Calculations on CuRh5 in P4/mmm with DFT (r2SCAN) yield a volume of 13.4 Å³/atom.

Calculations on WMoC2 in Pmm2 with DFT (PBEsol) yield a volume of 10.2 Å³/atom.

With DFT (r2SCAN), we obtain for Cd2In3O8Sc in R-3m an energy of formation of -2.04 eV/atom.

With DFT (r2SCAN), we obtain for CoRu2 in P-62m a density of 11.62 g/cm³, a mean distance to the nearest neighbour of 2.563 Å, a lattice constant a of 4.561 Å, a lattice constant c of 4.141 Å and a mean distance from the Co site to its 12 nearest neighbours of 2.595 Å.

With DFT (PBEsol), we obtain for AlInN2 in P-4m2 (remark: doubtful) a static permittivity of 10.9.

Calculations on Bi2Mn in Pnnm with hybrid DFT (HSE06) (remark: not the ground state; doubtful: it relaxed to a cell whose proportions differ from the given one's by over 8%) yield a lowest optical phonon at the zone centre (negative if imaginary) of 19.85 cm⁻¹.

Calculations on Li2NaSb in R3m with DFT (r2SCAN) yield a volume of 25.0 Å³/atom.

Calculations on AgIn2Pt in P4/mmm with DFT (r2SCAN) (remark: without LO-TO splitting) yield a top optical phonon of 164 cm-1.

With DFT (r2SCAN), we obtain for ZnCdGeSe4 in I-4 (remark: without LO-TO splitting) a top optical phonon of 279 cm-1.

With PET-OMat-S (machine-learned potential), we obtain for NRhTi2 in R-3m an elastic constant C44 of 60.15 GPa, a Poisson's ratio (Hill average) of 0.303, a longitudinal speed of sound in a polycrystal of 6.800 km/s, a transverse speed of sound in a polycrystal of 3.617 km/s and an elastic Debye temperature of 518.5 K.

Calculations on Al2N4SnZn in I-4 with DFT (LDA) yield a volume of 11.6 Å³/atom.

Calculations on Pd2AuCu in P4/mmm with rev-vdW-DF2 (remark: doubtful: it includes the strain energy of another functional's geometry) yield an energy of formation of -0.09 eV/atom.

Calculations on BaCa2Bi2 in P-3m1 with hybrid DFT (HSE06) yield an energy of formation of -1.08 eV/atom.

Calculations on In2BP3 in I-4m2 (+1.5% uniaxial strain along [001]) with DFT (PBEsol) (remark: without LO-TO splitting) yield a top optical phonon of 603 cm-1.

With hybrid DFT (HSE06), we obtain for AlY2Zn in Fm-3m a computed band gap of 0.00 eV.

Calculations on Au4BiIn4Sb3 in P-43m with HSE03 yield a computed band gap of 0.00 eV.